Calculated properties

Crystal; Case; Theory; Conduction band minimum below the vacuum level [eV]
germanium(II) selenide; sheet, +1.5% uniaxial strain along a shortest lattice vector; HSE06@PBE; 3.26